First-principles data

KCaBrI2 (space group P2_1/m, No. 11), (010)-oriented surface, 6.9 Å slab
functional: HSE03
CBM depth below vacuum: 2.3 eV

LuTlPo2 (space group R-3m, No. 166), (11-20)-oriented surface, 6.6 Å slab
functional: r²SCAN
CBM depth below vacuum: 3.6 eV

RbK3Na2As2 (space group P3m1, No. 156), (11-20)-oriented surface, 8.0 Å slab
functional: HLE16
CBM depth below vacuum: 2.0 eV

Cs2KCrBr6 (space group Fm-3m), (110) surface, 15.7 Å film
functional: HSE12
CBM depth below vacuum: 3.7 eV

LuO2 (space group C2/m), (010) surface, 3.6 Å film
functional: HSE06
CBM depth below vacuum: 1.8 eV

MgLa2O4 (space group Cmce), (110) surface, 5.0 Å film
functional: LDA
CBM depth below vacuum: 1.7 eV

GeAs2 (germanium diarsenide), V_Ge^{×} center (site 2 of 2) in a sheet, 48 atoms per supercell
functional: PBEsol
CBM depth below vacuum: 4.7 eV

CaAs (space group P-62m, No. 189), (10-10)-oriented surface, 4.5 Å slab
functional: LDA
CBM depth below vacuum: 2.5 eV

PdSe6I2 (space group P-1, No. 2), 2D sheet, 1L
functional: rVV10
remark: doubtful: it relaxed to a cell whose proportions differ from the given one's by over 8%
CBM depth below vacuum: 4.7 eV

KICl2 (potassium iododichloride) (space group C2/c, No. 15), (001)-oriented surface, 8.7 Å slab
functional: r²SCAN
CBM depth below vacuum: 3.9 eV

Ag2GeTe3 (space group Cmc2_1, No. 36), (110)-oriented surface, 19.8 Å slab
functional: TASK
CBM depth below vacuum: 4.3 eV

Ba2Ti3Se8 (space group C2/m, No. 12), (110)-oriented surface, 6.6 Å slab
functional: sX-LDA
CBM depth below vacuum: 3.9 eV